Computed values

compound	system	method	remark	result
amorphous HfO₂ surface bearing 6.7 OH groups per nm²	reaction O-H* + ZrCp(NMe2)3 → O-Zr(C5H5)(NMe2)2* + HNMe2 (ZrCp(NMe2)3 = (cyclopentadienyl)tris(dimethylamido)zirconium) at a full inhibitor layer of butanethiol (bound by BuSH + OH* → C4H9S* + H2O; 3.3 per nm²), supercell area 1.19 nm², p_gas = 10 Pa	transition-state theory on HSE06-D3(BJ)//r2SCAN+rVV10	not checked against measurements; a surface atom is drawn up, over an unknown barrier; from a constrained structure, not a true saddle; one patch of a glass that a learned potential made; with estimated vibrations	base-10 logarithm of the unimolecular rate constant from the adsorbed state in s⁻¹ at 250 °C -6.4
amorphous Al₂O₃ surface bearing 7.2 OH groups per nm²	reaction O-H* + ZnEt2 → O-ZnEt* + C2H6 (ZnEt2 = diethylzinc) at a full inhibitor layer of (dimethylamino)trimethylsilane (bound by SiMe3(NMe2) + H* → SiC3H9* + C2H7N; 2.7 per nm²), supercell area 1.11 nm², p_gas = 10 Pa	transition-state theory on optB88-vdW//r2SCAN+rVV10	not checked against measurements; one patch of a glass that a learned potential made; the slab has a lower form; with estimated vibrations	log₁₀ of the net reaction rate per surface site (s⁻¹) at 150 °C, side reactions ignored 0.1; log₁₀ of the net reaction rate per surface site (s⁻¹) at 250 °C, side reactions ignored -0.1; log₁₀ of the net reaction rate per surface site (s⁻¹) at 350 °C, side reactions ignored -0.2